With HSE, we obtain for Ag11CuF72V12 [P2/m, no. 10] a calculated bandgap energy of 0.08 eV. Calculations on CoO4Ta [I4_1md, no. 109] with HSE yield a calculated bandgap energy of 3.46 eV.